Simulation summary

crystal & system & method & remark & effective IR-active phonon frequency [1/cm] \\
\hline
tetragonal (P42/nmc) HfO2 with Ho on 12.5% of the cation sites and compensating vacancies on 3.12% of the O sites & stress-free, one quasi-random Hf28Ho4O62 cell & r2SCAN+rVV10 & the tetragonal cell is distorted, and is tetragonal only on average; the cell is held, and may deform if free & 229 \\
tetragonal P42/nmc Hf0.5Zr0.5O2 with C occupying 1.56% of anion sites and compensating V_O on 1.56% of O sites & zero stress, one Hf16Zr16CO62 special quasirandom structure (SQS) & r2SCAN+rVV10 & the cell is held, and may deform if free & 191 \\